According to LAK on r²SCAN geometries, an O atom (bonded to 1 Ga and 3 Zn at 1.89 to 2.31 Å) in low-density amorphous InGaZnO4 (5.53 g/cm³) (defect-free, quenched sample 2) (remark: such values missed their lab check; a learned potential made the glass) has a ¹⁷O QCC (C_Q) of 3.80 MHz.